Calculated properties

α-cristobalite SiO2(101) with 4.9 single silanols per nm², band of the antisymmetric C-H stretch of CH3 bonded to Al (4 modes per cell) at the reacting site after the step O-SiMe3* + AlMe3 → O-AlMe2* + SiMe4 (earlier: SiMe3(NMe2) binds at O-H and loses NMe2 as HNMe2), 1.6 nm² cell
functional: DFT-PBEsol
remark: such values missed their lab check in r2SCAN+rVV10; the product may have lower forms
mean harmonic wavenumber weighted by IR intensity: 3005 cm^-1